Calculated properties

Hf2 In2 Ir2 Pd1 Ti1 Zn1 in Amm2 by r²SCAN => mean distance from Hf to its 13 nearest neighbours 3.000 Å